{"compound": "initially bare Ir(111), after adsorbing 3.9 F per nm²", "system": "0.76 nm² cell", "method": "r2SCAN+rVV10", "remark": "this method missed its lab check on level shifts", "work function Φ [eV]": 6.82, "ΔWF vs. unmodified surface [eV]": 1.17}
{"compound": "layer of Co adatoms on the Co/Si-terminated (110) surface of CoSi₂", "system": "periodic surface cell of 1.21 square nanometres", "method": "rev-vdW-DF2", "remark": "the surface itself rearranges; lies above a mixture of thinner and denser layers in rev-vdW-DF2", "Φ(θ = 9.9 nm⁻²) [eV]": 4.63, "average QTAIM (Bader) charge per adsorbate at 9.9 nm⁻² [e]": -0.25, "Φ(θ = 14.8 nm⁻²) [eV]": 4.80, "average QTAIM (Bader) charge per adsorbate at 14.8 nm⁻² [e]": -0.17}
{"compound": "nitrogen adatom layer on the silicon-terminated (111) surface of TiSi₂ in the C54 structure", "system": "periodic surface cell of 1.36 square nanometres", "method": "rev-vdW-DF2", "remark": "the surface itself rearranges; at best metastable in rev-vdW-DF2; lies above a mixture of thinner and denser layers in rev-vdW-DF2", "Φ(θ = 11.0 nm⁻²) [eV]": 4.95, "average QTAIM (Bader) charge per adsorbate at 11.0 nm⁻² [e]": -2.01}
{"compound": "N(CH₃)₃ adlayer on Al-terminated Al₃Ta(110)", "system": "periodic surface cell of 1.4 square nanometres", "method": "rev-vdW-DF2", "Φ(θ = 0.7 nm⁻²) [eV]": 3.23, "average QTAIM (Bader) charge per adsorbate at 0.7 nm⁻² [e]": -0.11, "Φ(θ = 1.4 nm⁻²) [eV]": 2.66, "average QTAIM (Bader) charge per adsorbate at 1.4 nm⁻² [e]": -0.13, "Φ(θ = 2.2 nm⁻²) [eV]": 2.25, "average QTAIM (Bader) charge per adsorbate at 2.2 nm⁻² [e]": -0.14}
{"compound": "adlayer of Cp on Si-terminated HfSi(210) (axes b < c < a)", "system": "periodic surface cell of 2.14 square nanometres", "method": "rev-vdW-DF2", "Φ(θ = 1.9 nm⁻²) [eV]": 4.04, "average QTAIM (Bader) charge per adsorbate at 1.9 nm⁻² [e]": -0.54, "Φ(θ = 2.3 nm⁻²) [eV]": 4.02, "average QTAIM (Bader) charge per adsorbate at 2.3 nm⁻² [e]": -0.55, "Φ(θ = 2.8 nm⁻²) [eV]": 3.98, "average QTAIM (Bader) charge per adsorbate at 2.8 nm⁻² [e]": -0.56}
{"compound": "pseudomorphic Re on Zr(0001)", "system": "1 monolayer", "method": "r2SCAN+rVV10", "remark": "the slab's magnetism may be an artefact", "work function Φ [eV]": 4.41, "d_min between first-ML atoms and substrate Zr [Å]": 2.61, "absolute Hirshfeld spin moment per atom of the top layer [μB]": 0.00, "d-band center of the topmost atomic layer (E_F = 0) [eV]": 0.05}
{"compound": "surface-bound OH layer on (010)-oriented ScSi with scandium–silicon termination (unit cell with c < a < b)", "system": "periodic surface cell of 1.16 square nanometres", "method": "rev-vdW-DF2", "remark": "the surface itself rearranges", "Φ(θ = 6.9 nm⁻²) [eV]": 3.42, "average QTAIM (Bader) charge per adsorbate at 6.9 nm⁻² [e]": -0.72, "Φ(θ = 8.6 nm⁻²) [eV]": 3.42, "average QTAIM (Bader) charge per adsorbate at 8.6 nm⁻² [e]": -0.71, "Φ(θ = 10.3 nm⁻²) [eV]": 3.49, "average QTAIM (Bader) charge per adsorbate at 10.3 nm⁻² [e]": -0.71}
{"compound": "an adlayer of Cp on Al/Ni-terminated NiAl(110)", "system": "1.64 nm² cell", "method": "rev-vdW-DF2", "remark": "a forced packing, past saturation", "Φ(θ = 6.1 nm⁻²) [eV]": 4.14, "average QTAIM (Bader) charge per adsorbate at 6.1 nm⁻² [e]": -0.64}